First-principles data

Task: estimate the HSE06 on r²SCAN geometries result for an O atom (bonded to 3 In at 2.06 to 2.12 Å) in amorphous In-Zn oxide (In:Zn = 2:1) (defect-free, quenched sample 2) (remark: such values missed their lab check; a learned potential made the glass).
Answer: C_Q(¹⁷O) 4.14 MHz

Q: What does LAK on r²SCAN geometries give for an O atom (bonded to 3 In and 1 Zn; 2.60 Å from the defect) at an O vacancy holding two H (charge 0; as two H on metals; the missing O was bonded to 4 In and 1 Zn; nearest metals Zn at 1.7 Å, In at 2.4 Å, In at 2.6 Å, In at 2.7 Å and In at 2.7 Å) in amorphous In-Zn oxide (In:Zn = 5:1) (remark: such values missed their lab check; a learned potential made the glass)?
A: The C_Q(¹⁷O) is -1.99 MHz.

Task: estimate the HSE06 on r²SCAN geometries result for an O atom (bonded to 1 In and 2 Ga; 3.29 Å from the defect) at interstitial H (charge -1; as H on metal; nearest metals Zn at 1.7 Å, In at 1.8 Å, In at 2.8 Å, Ga at 3.3 Å and Zn at 3.5 Å) in amorphous InGaZnO4 cooled from the melt at 3 K/ps (remark: such values missed their lab check; a learned potential made the glass; usually not the lowest form at this charge).
Answer: C_Q(¹⁷O) 5.01 MHz

Q: What does HSE06 on r²SCAN geometries give for an O atom (bonded to 3 In and 1 Zn at 1.98 to 2.46 Å) in a-InGaZnO (In:Ga:Zn = 5:1:3) (defect-free, melt-quenched sample 4) (remark: such values missed their lab check; a learned potential made the glass; the sign means little, as η is near 1)?
A: The C_Q(¹⁷O) is -2.98 MHz.

Task: estimate the LAK on r²SCAN geometries result for an O atom (bonded to 4 In at 2.11 to 2.19 Å) in glassy In2O3 (defect-free, melt-quenched sample 4) (remark: such values missed their lab check; a learned potential made the glass).
Answer: C_Q(¹⁷O) -1.16 MHz

Q: What does LAK on r²SCAN geometries give for an O atom (bonded to 2 In and 1 Ga; 3.38 Å from the defect) at interstitial H (charge -1; as H on metal; nearest metals In at 1.8 Å, Ga at 2.7 Å, In at 2.9 Å, Ga at 3.3 Å and Ga at 3.7 Å) in a-InGaZnO (In:Ga:Zn = 2:2:1) (remark: such values missed their lab check; a learned potential made the glass; usually not the lowest form at this charge; includes a lasting rearrangement of the glass)?
A: The C_Q(¹⁷O) is 5.99 MHz.

Task: estimate the LAK on r²SCAN geometries result for an O atom (bonded to 1 In, 1 Ga and 2 Zn at 1.88 to 2.25 Å) in amorphous In-Ga-Zn oxide (In:Ga:Zn = 2:1:1) (defect-free, quenched sample 3) (remark: such values missed their lab check; a learned potential made the glass; the sign means little, as η is near 1).
Answer: C_Q(¹⁷O) -2.32 MHz

Q: What does HSE06 on r²SCAN geometries give for an O atom (of a hydroxyl; neighbours In at 2.20 Å (which has 6 O), In at 2.24 Å (6 O); H at 0.970 Å; 0.97 Å from the defect) at interstitial H (charge -1; as a hydroxyl; nearest metals In at 2.6 Å, In at 2.6 Å, In at 3.2 Å, Ga at 3.3 Å and Zn at 3.7 Å) in a-InGaZnO (In:Ga:Zn = 3:1:1) (remark: such values missed their lab check; a learned potential made the glass; metals trap two of the electrons, and in HSE06 such forms are almost never as stable as charge +1; the sign means little, as η is near 1)?
A: The C_Q(¹⁷O) is -6.46 MHz and the electric-field-gradient (EFG) asymmetry η is 0.93.

Task: estimate the DFT-r2SCAN result for an O atom (neighbours Ga at 1.86 Å (which has 4 O), Ga at 1.93 Å (4 O), Ga at 1.94 Å (4 O); 2.1 Å from the defect) at an O vacancy (charge +2; the missing O was bonded to 3 Ga; nearest metals Ga at 2.0 Å, Ga at 2.2 Å, Ga at 2.3 Å, Ga at 3.2 Å and Ga at 3.9 Å) in amorphous oxide of In and Ga in the atomic ratio 1:5 (remark: such values missed their lab check; a learned potential made the glass).
Answer: C_Q(¹⁷O) 6.23 MHz and electric-field-gradient (EFG) asymmetry η 0.46

Q: What does DFT-r2SCAN give for an O atom (bonded to 3 Ga; 3.53 Å from the defect) at interstitial H (charge -1; as a hydroxyl; nearest metals Ga at 2.3 Å, Zn at 2.8 Å, Ga at 3.0 Å, Ga at 3.1 Å and Ga at 3.1 Å) in amorphous oxide of Ga and Zn in the atomic ratio 5:1 (remark: such values missed their lab check; a learned potential made the glass; metals trap two of the electrons, and in HSE06 such forms are almost never as stable as charge +1)?
A: The C_Q(¹⁷O) is 5.22 MHz and the electric-field-gradient (EFG) asymmetry η is 0.83.

Task: estimate the HSE06 on r²SCAN geometries result for an O atom (bonded to 2 Ga and 1 Zn; 3.06 Å from the defect) at an O vacancy holding one H (charge -1; as H on metal; the missing O was bonded to 1 Ga and 3 Zn; nearest metals Ga at 1.5 Å, Zn at 1.7 Å, Zn at 1.8 Å, Zn at 2.0 Å and Ga at 3.3 Å) in amorphous oxide of Ga and Zn in the atomic ratio 1:1 (remark: such values missed their lab check; a learned potential made the glass; metals trap two of the electrons, and in HSE06 such forms are almost never as stable as charge +1).
Answer: C_Q(¹⁷O) 5.36 MHz

Task: estimate the DFT-r2SCAN result for an O atom (bonded to 1 Ga and 3 Zn; 3.43 Å from the defect) at an O vacancy holding one H (charge -1; as H on metal; the missing O was bonded to 4 Zn; nearest metals Zn at 1.5 Å, Zn at 1.7 Å, In at 2.1 Å, Zn at 2.7 Å and Zn at 3.3 Å) in a-InGaZnO (In:Ga:Zn = 1:1:4) (remark: such values missed their lab check; a learned potential made the glass; it may ionize in a larger cell; metals trap two of the electrons, and in HSE06 such forms are almost never as stable as charge +1).
Answer: C_Q(¹⁷O) -2.21 MHz and electric-field-gradient (EFG) asymmetry η 0.56

Task: estimate the LAK on r²SCAN geometries result for an O atom (bonded to 3 In; 2.59 Å from the defect) at an O vacancy (charge +2; the missing O was bonded to 3 In and 1 Ga; nearest metals In at 2.2 Å, In at 2.4 Å, Ga at 2.6 Å, In at 2.8 Å and In at 3.8 Å) in a-InGaZnO (In:Ga:Zn = 4:1:1) (remark: such values missed their lab check; a learned potential made the glass; the sign means little, as η is near 1).
Answer: C_Q(¹⁷O) -4.43 MHz

Task: estimate the DFT-r2SCAN result for an O atom (bonded to 2 Ga and 2 Zn at 1.89 to 2.17 Å) in a-InGaZnO (In:Ga:Zn = 1:2:1) (defect-free, melt-quenched sample 3) (remark: such values missed their lab check; a learned potential made the glass).
Answer: C_Q(¹⁷O) 4.34 MHz and electric-field-gradient (EFG) asymmetry η 0.73

Q: What does HSE06 on r²SCAN geometries give for an O atom (bonded to 2 In and 1 Ga; 2.53 Å from the defect) at an O vacancy (charge 0; the missing O was bonded to 2 In and 1 Ga; nearest metals Ga at 1.5 Å, In at 1.7 Å, In at 2.7 Å, Ga at 3.1 Å and Ga at 3.2 Å) in amorphous In-Ga oxide (In:Ga = 1:1) (remark: such values missed their lab check; a learned potential made the glass)?
A: The C_Q(¹⁷O) is 6.08 MHz.

Task: estimate the HSE06 on r²SCAN geometries result for an O atom (bonded to 3 In; 3.48 Å from the defect) at interstitial H (charge +1; as a hydroxyl; nearest metals Zn at 2.5 Å, Ga at 2.5 Å, In at 2.6 Å, In at 2.8 Å and In at 2.9 Å) in a-InGaZnO (In:Ga:Zn = 3:1:2) (remark: such values missed their lab check; a learned potential made the glass).
Answer: C_Q(¹⁷O) 3.98 MHz

Task: estimate the HSE06 on r²SCAN geometries result for an O atom (bonded to 3 In and 1 Zn; 3.01 Å from the defect) at an O vacancy (charge 0; the missing O was bonded to 2 In and 1 Ga; nearest metals Ga at 1.4 Å, In at 1.8 Å, In at 2.3 Å, Zn at 2.7 Å and Zn at 3.4 Å) in a-InGaZnO (In:Ga:Zn = 4:2:3) (remark: such values missed their lab check; a learned potential made the glass).
Answer: C_Q(¹⁷O) -2.29 MHz

Q: What does r²SCAN with semicore states give for an O atom (bonded to 3 Ga at 1.88 to 2.06 Å) in glassy Ga2O3 (defect-free, melt-quenched sample 1) (remark: such values missed their lab check; a learned potential made the glass)?
A: The C_Q(¹⁷O) is 5.13 MHz.

Task: estimate the LAK on r²SCAN geometries result for an O atom (bonded to 2 Ga and 1 Zn; 3.57 Å from the defect) at an O vacancy (charge 0; the missing O was bonded to 1 In and 2 Ga; nearest metals Ga at 1.5 Å, Ga at 1.6 Å, In at 2.3 Å, Zn at 3.1 Å and Ga at 3.4 Å) in amorphous In-Ga-Zn oxide (In:Ga:Zn = 1:1:2) (remark: such values missed their lab check; a learned potential made the glass).
Answer: C_Q(¹⁷O) 4.35 MHz

Q: What does DFT-r2SCAN give for an O atom (bonded to 1 In and 2 Ga; 3.83 Å from the defect) at interstitial H (charge -1; as a hydroxyl; nearest metals Ga at 2.5 Å, In at 2.6 Å, Ga at 2.6 Å, In at 2.8 Å and Ga at 2.9 Å) in amorphous In-Ga oxide (In:Ga = 1:2) (remark: such values missed their lab check; a learned potential made the glass; metals trap two of the electrons, and in HSE06 such forms are almost never as stable as charge +1; includes a lasting rearrangement of the glass)?
A: The C_Q(¹⁷O) is 5.71 MHz and the electric-field-gradient (EFG) asymmetry η is 0.43.

Task: estimate the HSE06 on r²SCAN geometries result for an O atom (bonded to 4 In; 3.48 Å from the defect) at an O vacancy holding one H (charge -1; as H on metal; the missing O was bonded to 1 In, 1 Ga and 1 Zn; nearest metals Ga at 1.8 Å, Zn at 2.1 Å, In at 2.7 Å, In at 3.0 Å and Zn at 3.0 Å) in amorphous In-Ga-Zn oxide (In:Ga:Zn = 5:1:6) (remark: such values missed their lab check; a learned potential made the glass; it may ionize in a larger cell; metals trap two of the electrons, and in HSE06 such forms are almost never as stable as charge +1; includes a lasting rearrangement of the glass).
Answer: C_Q(¹⁷O) 4.72 MHz

Q: What does HSE06 on r²SCAN geometries give for an O atom (bonded to 3 In and 1 Ga; 3.98 Å from the defect) at an O vacancy (charge 0; the missing O was bonded to 2 In and 1 Zn; nearest metals Zn at 1.7 Å, In at 1.9 Å, In at 2.1 Å, In at 3.3 Å and Zn at 3.5 Å) in a-InGaZnO (In:Ga:Zn = 2:1:3) (remark: such values missed their lab check; a learned potential made the glass; it may ionize in a larger cell)?
A: The C_Q(¹⁷O) is 2.30 MHz.

Task: estimate the LAK on r²SCAN geometries result for an O atom (bonded to 1 Ga and 2 Zn at 1.83 to 2.13 Å) in amorphous In-Ga-Zn oxide (In:Ga:Zn = 1:3:6) (defect-free, quenched sample 2) (remark: such values missed their lab check; a learned potential made the glass).
Answer: C_Q(¹⁷O) 5.16 MHz

Task: estimate the LAK on r²SCAN geometries result for an O atom (bonded to 1 In and 3 Zn at 1.96 to 2.07 Å) in amorphous oxide of In and Zn in the atomic ratio 1:3 (defect-free, melt-quenched sample 4) (remark: such values missed their lab check; a learned potential made the glass).
Answer: C_Q(¹⁷O) 2.21 MHz

Q: What does HSE06 on r²SCAN geometries give for an O atom (bonded to 4 Zn at 1.96 to 2.05 Å) in amorphous In-Zn oxide (In:Zn = 1:2) (defect-free, quenched sample 1) (remark: such values missed their lab check; a learned potential made the glass)?
A: The C_Q(¹⁷O) is 2.02 MHz.

Q: What does LAK on r²SCAN geometries give for an O atom (bonded to 1 Ga and 2 Zn; 3.43 Å from the defect) at interstitial H (charge -1; as a hydroxyl; nearest metals Zn at 2.2 Å, Ga at 2.3 Å, Zn at 2.5 Å, Zn at 2.6 Å and Zn at 2.7 Å) in amorphous Ga-Zn oxide (Ga:Zn = 1:5) (remark: such values missed their lab check; a learned potential made the glass; metals trap two of the electrons, and in HSE06 such forms are almost never as stable as charge +1; includes a lasting rearrangement of the glass)?
A: The C_Q(¹⁷O) is 3.66 MHz.

Q: What does HSE06 on r²SCAN geometries give for an O atom (bonded to 3 Ga; 2.82 Å from the defect) at an O vacancy holding one H (charge +1; as H on metal; the missing O was bonded to 2 Ga and 1 Zn; nearest metals Ga at 1.7 Å, Zn at 1.9 Å, Ga at 2.1 Å, Ga at 2.9 Å and In at 3.5 Å) in a-InGaZnO (In:Ga:Zn = 1:3:2) (remark: such values missed their lab check; a learned potential made the glass)?
A: The C_Q(¹⁷O) is 5.79 MHz.